Simulation summary

## triclinic copper(II) tantalate (001) surface (P1̄), d_slab = 5.9 Å
rMS-RPBEl results
remark: not the ground state
ionization potential (IP): 5.2 eV

## monoclinic Ge₂Si₃Sn (010) surface (Cm), 6.0 Å thick hydrogen-passivated film
sX-LDA results
ionization potential (IP): 5.0 eV

## Li2BaAs2 (I4/mmm), (100) surface, 13.5 Å film
r2SCAN results
ionization potential (IP): 2.9 eV

## CoPTe (P213), (001) surface, 8.6 Å film
r2SCAN results
ionization potential (IP): 4.9 eV

## orthorhombic barium metaniobate (100) surface (Pbam), d_slab = 12.1 Å
r2SCAN results
ionization potential (IP): 6.1 eV

## trigonal Po₃Ra₂Sr (101̄0) surface (P3̄m1), d_slab = 17.4 Å
HISS results
ionization potential (IP): 4.8 eV

## tetragonal silicon(IV) selenide (P4̄m2), 2D form, 2 ML
LDA results
ionization potential (IP): 4.6 eV

## rhombohedral ordered In₀.₂₅Ga₀.₇₅P₀.₂₅As₀.₇₅ (112̄0) surface (R3m), d_slab = 6.1 Å
r2SCAN results
ionization potential (IP): 5.3 eV

## monoclinic potassium iododichloride (001) surface (C2/c), d_slab = 8.7 Å
sX-LDA results
ionization potential (IP): 7.1 eV

## orthorhombic O₅RbSr₂Ta (010) surface (Immm), d_slab = 9.4 Å
r2SCAN+D3(BJ)-ATM results
ionization potential (IP): 5.0 eV

## monoclinic BiLuO₄ (001) surface (P2/c), d_slab = 8.1 Å
HSE06 results
ionization potential (IP): 8.5 eV

## trigonal ordered Ga₀.₅Al₁.₅NP (112̄0) surface (P3m1), d_slab = 7.0 Å
HISS results
ionization potential (IP): 6.1 eV

## tetragonal Br₂Cl₄PdTl₂ (100) surface (I4/mmm), d_slab = 6.9 Å
PBEsol results
ionization potential (IP): 6.9 eV

## HfZr3S8 (R-3m), sheet, 3 layers
r2SCAN+D3(BJ) results
ionization potential (IP): 6.7 eV

## tetragonal O₆ScTaZr (100) surface (P4₂nm), d_slab = 9.6 Å
r2SCAN results
ionization potential (IP): 8.0 eV

## trigonal ordered Na₀.₅Li₀.₅BeP (112̄0) surface (P3̄m1), d_slab = 3.6 Å
LDA results
ionization potential (IP): 4.4 eV

## RbCl2 (I4/mmm), (100) surface, 6.7 Å film
TASK results
ionization potential (IP): 5.4 eV

## α-MgCl2 (R-3m), sheet, 2 layers
LDA results
ionization potential (IP): 8.6 eV

## rhombohedral La₂O₆PtZn (112̄0) surface (R3̄), d_slab = 5.7 Å
HISS+SOC results
ionization potential (IP): 7.0 eV

## half-Heusler RuSbV (110) surface, d_slab = 12.7 Å
LDA results
ionization potential (IP): 4.6 eV

## tetragonal ordered Mg₀.₄Cd₀.₂Zn₀.₄Te (100) surface (I4̄m2), d_slab = 4.4 Å
PBEsol results
ionization potential (IP): 5.5 eV

## monoclinic I₆InY (C2), 2D form, 3 ML
HSE06+D3 results
ionization potential (IP): 7.1 eV

## Sc2CF2 (R-3m), sheet, 2 layers
r2SCAN+D3(BJ) results
ionization potential (IP): 5.1 eV

## orthorhombic ordered AlAs₀.₂Sb₀.₈ (100) surface (Imm2), d_slab = 6.4 Å
HSE06 results
ionization potential (IP): 5.4 eV